Computed values

* β-Ga2O3 [C2/m], V_O–Al_Ga pair, mean bond lengths 1.91 Å to the 3 Ga neighbours of the O site and 2.00 Å to the 6 O neighbours of the Ga site, net magnetization 0 μB at charge +2 and 1 μB at charge +1, metastable configuration of charge +2: r²SCAN (remark: one charge is never the lowest (negative U); the pair isn't bound at some charges; the host also self-traps holes; such energies were too low in their lab check) vertical emission energy if radiative (hole capture at charge +1) 0.49 eV
* GeH2(CH3)2 + Al(CH3)3 → GeH(CH3)3 + AlH(CH3)2 (gas-phase ligand exchange): transition-state theory with Eckart tunneling on CCSD(T)//ωB97X-D3(BJ) (remark: not checked against measurements; its basis overbinds saddles with such heavy atoms, so the barrier is probably too low) log10 of the rate constant in cm³ molecule⁻¹ s⁻¹ (100 °C, high-pressure limit) -29.1, log10 of the rate constant in cm³ molecule⁻¹ s⁻¹ (200 °C, high-pressure limit) -26.1, log10 of the rate constant in cm³ molecule⁻¹ s⁻¹ (300 °C, high-pressure limit) -24.2, log10 of the rate constant in cm³ molecule⁻¹ s⁻¹ (400 °C, high-pressure limit) -22.8
* aqueous [Fe(C6H5O7)(OH)(H2O)2]²⁻, octahedral, quintet, ligand bound by 1 alcohol OH and 2 carboxyl O, protonated at coordinated alcohol O; ligand, in any protonation state: citrate: B3LYP-D4/C-PCM with no outer waters shortest bond length from Fe to the ligand's carboxyl O 2.132 Å, longest bond length from Fe to the ligand's carboxyl O 2.173 Å, bond length from Fe to the ligand's alcohol OH 2.195 Å, bond length from Fe to hydroxide 1.960 Å, shortest bond length from Fe to water 2.223 Å, longest bond length from Fe to water 2.321 Å
* Ta_Ga-doped α-Ga2O3 (R-3c) at 6.25% Ga-site occupancy (2.6×10^21 cm^-3), neutral dopants in a periodic supercell, undoped r2SCAN lattice parameters, without SOC: TASK on r2SCAN geometries (remark: not checked against measurements; the band is ill-defined, so it's taken as rigid; dopant states pin the Fermi level, so the carrier count is an estimate) Fermi level above the conduction band edge 0.478 eV
* a free-standing (001) film of 6 cation layers cut from polar orthorhombic (Pca21) ZrO2, polar axis c, 1×2 cell, with 2 × (OH⁻ added on the positive face and H⁺ added on the negative face), doped with 2 Ga for Zr and 1 O vacancy per 53 Å² cell, dopants in the outermost cation layer at the polarization's negative face: PBEsol on r2SCAN+rVV10 geometries (remark: not checked against measurements; sensitive to the arrangement of H) change on doping in the vacuum-level step (polarization's positive face minus polarization's negative face) 0.15 eV
* perovskite-type SrTiO3 in which calcium replaces 1 of the strontium atoms and hafnium replaces 1 of the titanium atoms in 8 formula units, single quasirandom supercell with P1 symmetry at zero stress, pseudocubic axes a, b, c from shortest to longest: r2SCAN+rVV10 (remark: not checked against measurements; the perovskite cell's tilts and polarity may come from its cation order) mean bond angle at the anions that join octahedra 166.5 degrees, largest deviation of a cell angle from 90° 0.1 degrees
* anatase TiO2, Co_Ti defect, μ_tot(q = +1) = 2 μB, μ_tot(q = 0) = 1 μB: HISS (remark: the same atoms are lower as another defect) mass-weighted displacement ΔQ between the charge states (+1/0) 2.59 amu^½ Å, largest displacement of an atom between the charge states (+1/0) 0.28 Å
* OH-terminated α-cristobalite SiO2(101) with 4.9 single Si-OH groups per nm², band of the O-H stretch of weakly hydrogen-bonded OH bonded to Si (the lower in wavenumber of 2 such; 2 modes per cell) at the reacting site before the step O-H* + HfCp(NMe2)3 → O-Hf(C5H5)(NMe2)2* + HNMe2, cell area 1.6 nm²: rev-vdW-DF2 mean length of the stretching bonds 0.981 Å
* clean (001)-oriented monoclinic ZrO2 surface, Cl atom (in ClMoO2; bonded to Mo) of reacted MoO2Cl2 (split into ClMoO2 (on O and Zr) and Cl (on Zr)), coverage = 0.93/nm2: r2SCAN+rVV10 (remark: the surface is metastable, as it has a lower form; other products may be lower) bond length Cl-Mo 2.24 Å, height above the adsorbate-free surface's top heavy atom 3.2 Å
* zincblende InP [F-43m], O_P–O_P pair, charge +2, C2v symmetry, local vibrational mode: the 2nd highest of 6, shared by the defect's O and O: r²SCAN (remark: the structure may be metastable in r2SCAN) isotope shift of the harmonic wavenumber (¹⁸O in place of ¹⁶O at both of the defect's O) -19.3 cm-1
* reaction Cu(iPr-amd)* → Cu* + iPr-amd* on Al-terminated θ-CuAl2(001) precovered with 16.4 H per nm², 1.83 nm² cell, iPr-amd: N,N'-diisopropylacetamidinate: harmonic transition-state theory on r2SCAN+rVV10//rev-vdW-DF2 (remark: the same calculation in rev-vdW-DF2 missed its lab check on clean surfaces' barriers; the surface itself rearranges; the layer rearranges into a higher form than its reference, and a lower one may exist; may include a further rebuilding of the surface; the barrier may be far too high, as the top wasn't joined to the reactant; no saddle, as the path falls straight to the products; may be too fast, as any rise to the separated fragments isn't counted) log10 of the forward rate constant in s⁻¹ (200 °C) 1.7, log10 of the forward rate constant in s⁻¹ (300 °C) 3.5, log10 of the forward rate constant in s⁻¹ (400 °C) 4.7
* Cu [Fm-3m], cleavage through a sheet of Mg on Cu sites in the (100) plane, 3.92 Mg per nm² or 1 per 4 primitive cells of the plane, neutral cell, cut between atomic planes 1.79 Å apart: r²SCAN (remark: not checked against measurements) relaxed work of separation (both faces together) 3.03 J/m²
* amorphous In-Ga oxide (In:Ga = 3:1), In atom (bonded to 6 O at 2.09 to 2.38 Å) (the higher in coupling of 2 such), defect-free, quenched sample 8: HSE06 on r2SCAN geometries (remark: such values missed their lab check, which had only other elements; a learned potential made the glass) quadrupole coupling C_Q of ¹¹⁵In -163 MHz
* amorphous 3:1:1 indium-gallium-zinc oxide, O atom (of a hydroxyl; neighbours Ga at 2.07 Å (which has 5 O), Ga at 2.23 Å (6 O), In at 2.26 Å (6 O); H at 0.984 Å; 0.98 Å from the defect) at interstitial H (charge -1; as a hydroxyl; nearest metals Ga at 2.5 Å, In at 2.7 Å, Ga at 2.7 Å, In at 2.9 Å and Ga at 3.1 Å): LAK ΔSCF on r2SCAN geometries (remark: a learned potential made the glass; it may ionize in a larger cell; metals trap two of the electrons, and in HSE06 such forms are almost never as stable as charge +1; includes a lasting rearrangement of the glass; without the cell's charged background, about 0.2 eV higher per unit of positive charge) core-level O 1s binding-energy shift (relative to its element's mean in the defect-free film) 1.42 eV
* bixbyite In2O3 [Ia-3], Ga on In's site next to Mo on In's site, charge +2, spin 1/2, on the In site with 6 O at a mean 2.19 Å and the In site with 6 O at a mean 2.19 Å, about C1 symmetry, nucleus: In with 6 O at 2.11 to 2.30 Å, 3.37 Å from the atom with the most spin: DD-PBE0 on HSE06 geometries (remark: the isotropic part lacks core polarization) isotropic ¹¹⁵In hyperfine coupling a 203 MHz, axial ¹¹⁵In hyperfine coupling b (A∥ = a + 2b) 4.84 MHz
* the reaction SiH3Cl* → SiH3* + Cl* on Si-terminated Mo3Si(110) precovered with 17.0 O per nm², 1.35 nm² cell: optB88-vdW//rev-vdW-DF2 (remark: the same calculation in rev-vdW-DF2 missed its lab check on clean surfaces' barriers; the layer has a lower arrangement that the search missed; the barrier may be too high, as the path starts above the reactants' lowest state; the surface itself rearranges; counts from the reactant's rearranged layer; the top may be too high, as its layer is in a higher form than the reactant's; the search may have missed a lower arrangement of the layer; may include a further rebuilding of the surface) energy of the transition state relative to the gas-phase reactant 2.45 eV